Computed values

According to optB88-vdW//r2SCAN+rVV10, butyl(dimethylamino)dimethylsilane adsorbed on a-SiO2 slab with 4.1 surface OH per nm² (1.45 nm² of surface per supercell) (remark: not checked against measurements; one patch of a glass that a learned potential made; the slab has a lower form) has a molecular adsorption energy (negative if bound) of -1.47 eV.
At the r2SCAN with a full core hole level, an O atom (of a hydroxyl; neighbours Zn at 1.94 Å (which has 4 O), In at 2.09 Å (5 O); H at 0.972 Å; 0.97 Å from the defect) at interstitial H (charge +1; as a hydroxyl; nearest metals In at 2.6 Å, Ga at 2.7 Å, Zn at 2.7 Å, Zn at 2.8 Å and Ga at 3.0 Å) in amorphous InGaZnO4 (remark: such values missed their lab check; a learned potential made the glass) shows a shift of the onset of the O K-edge absorption (relative to the same atom without the defect) of 1.50 eV and a shift of the centroid of the O K-edge absorption (relative to the same atom without the defect) of 0.83 eV.
According to r2SCAN+rVV10, the polar o-phase of HfO2 (Pca2₁) ((011) layer biaxially strained by -2%) (remark: not checked against measurements) has a lattice constant a of 5.126 Å, a lattice constant b of 5.023 Å and a lattice constant c of 5.033 Å.
According to RPBE, Ru (P6_3/mmc) (strained along the (11-20) plane normal, no lateral cell relaxation) has a true tensile stress (at 1.2% tensile strain) of 6.07 GPa, a true tensile stress (at 3% tensile strain) of 13.9 GPa, a true tensile stress (at 6% tensile strain) of 24.2 GPa and a true tensile stress (at 9% tensile strain) of 31.4 GPa.
According to r2SCAN, the bcc Mo(110) / Al2Mo-terminated R-3c Al5Mo(0001) junction (listed from the bottom up, matched at 15:5 surface cells, strained by up to 2.7%, close-packed rows parallel) (remark: an idealized interface) has an interlayer spacing (between the lower Mo and the upper Al5Mo) of 2.27 Å, a shortest Mo-Al distance (between the lower Mo and the upper Al5Mo) of 2.61 Å and a shortest Mo-Mo distance (between the lower Mo and the upper Al5Mo) of 2.73 Å.
According to r2SCAN, a free-standing (110) slab, 0.22 nm thick, of Mo (Im-3m) (thickness of 1 atomic plane) (remark: the relaxation wasn't fully converged; magnetic here, unlike the bulk, perhaps spuriously; functionals differ widely on its moments) has a density of states at the Fermi level of 1.74 states/(eV atom).
According to r2SCAN+rVV10, single Sr atom on free-standing graphene with a six-atom vacancy (one ring removed) whose 6 edge atoms are substituted by N (remark: not checked against measurements; the atom falls into the opening, which then holds it; leaving the opening costs more) has a barrier to pass through the sheet from where it lands of 0.00 eV.
At the ωB97X-D3(BJ) level, gaseous SiPhCl3 (name: trichloro(phenyl)silane) shows a zero-point energy of 2.668 eV.
At the transition-state theory on r2SCAN+rVV10 level, bis(2,4-dimethylpentadienyl)ruthenium adsorbed on hydroxylated m-ZrO2(-111) surface (4.5 bridging OH/nm²) (10 Pa gas pressure, 1.33 nm² cell) (remark: not checked against measurements) shows a log10 of the equilibrium fractional coverage by the intact molecule, ignoring reactions (250 °C) of -3.9.
According to PBEsol ΔSCF on r2SCAN+rVV10 geometries, a surface Ir atom (bonded to 9 Ir, and to P of the adsorbate; 1.1 Å below the adsorbate-free surface's top heavy atom) beside reacted PCl3 (split into Cl2P (on Ir and O) and Cl (on Ir)) on (2×2) phase of fcc-site O on Ir(111) at 1/4 ML coverage (areal coverage of 0.98 per square nanometer) (remark: its lab check passed, but had no case like this; other products may be lower) has a core-level Ir 4f7/2 binding energy (from the Fermi level, calibrated to one measured line) of 60.68 eV and a core-level Ir 4f7/2 binding-energy shift (relative to the substrate's own line) of -0.13 eV.
According to one-shot HSE06 on r2SCAN+rVV10 orbitals and geometries, a substrate-free alpha-Al2O3 film (R-3c corundum) with (0001) orientation and 8 layers of cations (indexing cell: 4.8 × 4.8 × 13.0 Å, surface substitution: O → 2 F, count on each face: 1 per 20 Å² cell) (remark: not checked against measurements) has a surface energy (mean of both faces, relative to the crystal and free HF and H2O at 0 K) of -0.03 J/m2, an energy relative to the bulk α (corundum, R-3c) phase and free HF and H2O at 0 K of -4.8 meV per cation, an energy change from the bare film (per O replaced by 2 F, taking up HF and giving off H2O, negative if favorable) of -2.165 eV and a change in ionisation energy from the bare film (from the bulk band edge, mean of both faces) of 3.79 eV.
At the r2SCAN+rVV10 level, the band of the Si-H stretch of SiH bonded to three Si (2 modes per cell) at the reacting site before the step SiH2Cl2(g) → SiH2Cl* + Cl* (at two bonded surface atoms (bare Si and bare Si)) on otherwise H-covered Si(110) (1.3 nm² cell) shows a mean length of the stretching bonds of 1.495 Å and a Cartesian force constant between the bond's two atoms (along the bond) of 15.8 eV/Å².